First-principles data

## Ta48MnSi15 [P1]
r²SCAN results
remark: the magnetic order is undecided
largest atomic magnetic moment: 2.61 Bohr magnetons
magnetisation μ_0M: 0.02 T
absolute spin polarisation at the Fermi level: 3 %
ferromagnetic stabilization energy relative to the lowest competing magnetic order: 0.0 meV per magnetic atom

## CaPd3 [Pm-3m], hydrogen at an interstitial site
r²SCAN results
binding energy of a single interstitial H atom: 0.52 eV
partial atomic volume of a single added H atom: 2.1 Å3
change in total magnetic moment of the cell on adding one H atom: 0.00 Bohr magnetons

## Ca3AlAs3 [Pnma]
r²SCAN results
K_0: 50 GPa

## TaZn2Ga [P4/mmm], (110) face
r²SCAN results
surface energy: 1.87 J/m2

## LiZn2PSe [R3m]
r2SCAN+rVV10 results
ρ: 4.51 g cm⁻³
ΔE vs. competing phases: 21 meV atom⁻¹
crystal binding energy relative to isolated atoms: 2.95 eV/atom

## TaPd3 [Pmmn], (001) surface
r²SCAN results
work function φ: 4.83 eV

## Tc3FeAl8 [P4/mmm]
r2SCAN, from the Fermi surface results
mean free-carrier plasma frequency ω_pl: 2.65 eV

## CsH [Pm-3m]
r2SCAN+rVV10 results
ρ: 4.16 g cm⁻³
ΔE vs. competing phases: -78 meV atom⁻¹
crystal binding energy relative to isolated atoms: 1.86 eV/atom
observed: CsH (B1, Fm-3m): density = 3.4 g/cm³; CsH (Fm-3m): cohesive energy = 82.7 kcal/mol (298 K)

## Cr2ZrTe4 [P31m]
r2SCAN+rVV10 results
mean atomic volume: 25.6 Å3/atom

## Ba2Ca(O2)3 [C2/c]
r²SCAN results
formation energy: -2.08 eV/atom

## Nb6In3C4 [P-6m2]
r²SCAN results
formation energy: -0.55 eV/atom

## Ti2S3 [C2/m], (10-1) face
r²SCAN results
adsorption energy of OH calculated with the r²SCAN functional: -0.64 eV
r2SCAN-calculated chlorine adsorption energy ΔE_Cl: -0.93 eV
r2SCAN adsorption energy of Cl relative to that of OH: -0.29 eV

## BaLaTe2 [R-3m], (10-17) face
r2SCAN+rVV10 results
work function φ: 2.71 eV

## Ni(BF4)F [C2/c]
r2SCAN+U+rVV10 results
formation energy: -2.70 eV/atom

## Y2ScN3 [P-3m1]
r2SCANh results
net spin moment: 0.00 Bohr magnetons per atom

## DySe2 [P4/nmm]
r²SCAN results
K_0: 84 GPa